First-principles data

Q: What does r2SCAN meta-GGA give for SrNiRuP2 (I-4m2)?
A: The E_f is -0.91 eV atom⁻¹.

Task: estimate the r²SCAN+rVV10 result for orthorhombic Ag2DyTe4Tm (Cmm2).
Answer: E_f -1.06 eV atom⁻¹

Task: estimate the r²SCAN+rVV10 result for SnN2Te2 (C2/m).
Answer: E_f -0.08 eV atom⁻¹

Q: What does r2SCAN meta-GGA give for rhombohedral Fe8Hf3Nb (R3m)?
A: The E_f is -0.19 eV atom⁻¹.

Task: estimate the r²SCAN+U result for monoclinic Cl2I4Rb2U (C2/m).
Answer: E_f -1.68 eV atom⁻¹

Task: estimate the r2SCAN meta-GGA result for SrIr2PdGa4 (R-3m).
Answer: E_f -0.56 eV atom⁻¹

Task: estimate the r2SCAN meta-GGA result for monoclinic CuMgSbSe3 (P21/m).
Answer: E_f -0.55 eV atom⁻¹

Q: What does r2SCAN meta-GGA give for Mg4PdIn2 (Cmmm)?
A: The E_f is -0.25 eV atom⁻¹.

Task: estimate the r²SCAN+rVV10 result for Bi(N3)3 (P-1).
Answer: E_f 0.53 eV atom⁻¹

Task: estimate the r2SCAN meta-GGA result for tetragonal NiPd3 (I4/mmm).
Answer: E_f 0.02 eV atom⁻¹

Task: estimate the r2SCAN meta-GGA result for tetragonal CoGa6Y (P4/mmm).
Answer: E_f -0.35 eV atom⁻¹

Q: What does r2SCAN meta-GGA give for tetragonal Al4Au4Sr (I4/m)?
A: The E_f is -0.61 eV atom⁻¹.

Task: estimate the r²SCAN+rVV10 result for monoclinic Ca12N2P5 (C2/m).
Answer: E_f -1.13 eV atom⁻¹

Task: estimate the r2SCAN meta-GGA result for tetragonal AsLaS (I4/mmm).
Answer: E_f -1.86 eV atom⁻¹

Q: What does r2SCAN meta-GGA give for trigonal CoSn4 (P3121)?
A: The E_f is 0.10 eV atom⁻¹.

Q: What does r2SCAN meta-GGA give for monoclinic FFrO2Se (P21/m)?
A: The E_f is -1.62 eV atom⁻¹.

Q: What does r²SCAN+rVV10 give for hexagonal Bi2CsNaRb4 (P-6m2)?
A: The E_f is -0.45 eV atom⁻¹.

Q: What does r2SCAN meta-GGA give for monoclinic Ag3F6I2Si (C2/m)?
A: The E_f is -1.86 eV atom⁻¹.

Q: What does r2SCAN meta-GGA give for B2 TbZn?
A: The E_f is -0.39 eV atom⁻¹.

Task: estimate the r2SCAN meta-GGA result for orthorhombic MgPtSn (Pnma).
Answer: E_f -0.64 eV atom⁻¹

Task: estimate the r2SCAN meta-GGA result for tetragonal AlNNiO (P4/nmm).
Answer: E_f -1.32 eV atom⁻¹

Task: estimate the r2SCAN meta-GGA result for tetragonal AuCaGa3 (I4mm).
Answer: E_f -0.56 eV atom⁻¹

Q: What does r2SCAN meta-GGA give for tetragonal Pd3Pt12Zn (P4/mmm)?
A: The E_f is -0.12 eV atom⁻¹.

Task: estimate the r2SCAN meta-GGA result for orthorhombic InZn3 (Cmcm).
Answer: E_f 0.07 eV atom⁻¹

Q: What does r²SCAN+rVV10 give for orthorhombic C14H16CuN6S2 (Cmc21)?
A: The E_f is -0.03 eV atom⁻¹.

Q: What does r²SCAN+rVV10 give for triclinic CsRbSnTe3 (P-1)?
A: The E_f is -0.85 eV atom⁻¹.

Q: What does r²SCAN+rVV10 give for C17H13F3O2S (P-1)?
A: The E_f is -0.31 eV atom⁻¹.

Q: What does r2SCAN meta-GGA give for hexagonal Ba2Ge3In6 (P-62m)?
A: The E_f is -0.31 eV atom⁻¹.

Task: estimate the r2SCAN meta-GGA result for Au2InSn (Pm).
Answer: E_f -0.18 eV atom⁻¹

Q: What does r2SCAN meta-GGA give for HfRh2Ir (P4/mmm)?
A: The E_f is -0.80 eV atom⁻¹.

Task: estimate the r2SCAN meta-GGA result for tetragonal Nb6PdRh (I4/mmm).
Answer: E_f -0.17 eV atom⁻¹

Task: estimate the r²SCAN+rVV10 result for Tl4HgF4 (I4/m).
Answer: E_f -1.63 eV atom⁻¹